Calculated properties

## clean GaAs(110) surface, neutral Ge atom on Ga's site, 1.35 nm² cell
HSE06-D3(BJ)//r2SCAN+rVV10 results
remark: r2SCAN+rVV10 missed its lab check; its electronic state is in doubt
ΔE_seg(L6→L2), negative for favourable segregation: -0.33 eV
ΔE_seg (L6 → L4), <0 favourable: -0.10 eV

## bare (100) surface of TiN, ordered monolayer of the amine C10H6F17N (R-NH2 → RNH2*, R = 1H,1H,2H,2H-perfluorodecyl), 3.2 molecules per nm², 2 per cell
optB88-vdW on rev-vdW-DF2 geometries results
remark: this kind of calculation missed its lab check; such changes were mostly too negative; noisy by about 0.05 eV
Φ_coated − Φ_uncoated: -0.38 eV